{"formula": "Al(CH₃CH(CH₂)CH₃)2Cl adsorbed on a (110)-oriented, aluminum-terminated Al₃Ti substrate", "xc": "rev-vdW-DF2", "remark": "some starts fell apart, so it may be short-lived", "Al-Cl bond length within the adsorbate [Å]": 2.44}